SCAN+rVV10 predicts that orthorhombic Ba2CdAs2 [#72] (+3% [001]/[010] shear strain) has a computed bandgap of 0.9 eV.
HISS predicts that hexagonal CoPtNi6 [#187] has a computed bandgap of 0.0 eV.